DFT results

| crystal | space group | method | m<sub>e</sub>* [m₀] |
|---|---|---|---|
| Rb2SbNbO6 | Fm-3m | DFT (r2SCAN) | 0.34 |